Computed values

We ran HISS on LN-type zinc metastannate and found that its band gap calculated with HISS is 4.20 eV and its calculated E_g^dir − E_g (HISS) is 0.00 eV. Experiment gives ZnSnO3 (R3c) a band gap of 3.4 eV.